Calculations on monoclinic SSe$_3$Sn$_2$ in No. 12 (C2/m site ordering, fraction of unlike pairs = 46%) with optB88-vdW (remark: doubtful: it includes the strain energy of another functional's geometry) yield an energy relative to the Cm order with 50% unlike pairs of 0.303 meV/atom.